Calculated properties

CsKRb2Mg4P4 [I4mm, no. 107] (+2% biaxial strain in the (100) plane) was studied in r2SCAN+D3(BJ)-ATM, where its static dielectric constant equals 10. Within r2SCAN, BaAu4ZnIn [I-4m2, no. 119] is found to have a formation enthalpy of -0.5 eV atom⁻¹.